DFT results

Formula, Symmetry, Functional, Remark, Result
Zn2SrAs2, "P-3m1, no. 164", PET-OMAD-S (machine-learned potential), without LO-TO splitting, highest zone-center phonon 196 cm-1
Ga2S2Se, "Imm2, no. 44", r2SCAN meta-GGA, -, lattice constant a 3.703 Å; lattice constant b 11.45 Å; lattice constant c 5.407 Å; density 4.092 g/cm³; mean distance to the nearest neighbour 2.326 Å
Cu2HgSnSe2STe, Cm, r2SCAN meta-GGA, -, formation energy -0.31 eV/atom
Al3InAsSb3, "Pm, no. 6", r2SCAN meta-GGA, -, hole mass (harmonic mean over directions) 0.161 m_e
Ca3Ag2Ga, Cmmm, HSE06 hybrid DFT, -, calculated band gap 0.00 eV
ScRhFeCd, F-43m, DFT-LDA, -, volume 15.0 Å³/atom
NiO2, "P6_3mc, no. 186", rVV10, doubtful: it relaxed to a cell whose proportions differ from the given one's by over 8%, lowest optical phonon at the zone centre (negative if imaginary) 36.41 cm⁻¹
V3C, "Cmcm, no. 63", DFT (PBEsol), -, lowest optical phonon at the zone centre (negative if imaginary) 201.1 cm⁻¹; electron-phonon coupling constant λ 0.331; electrons' mean free path at 300 K 6.035 nm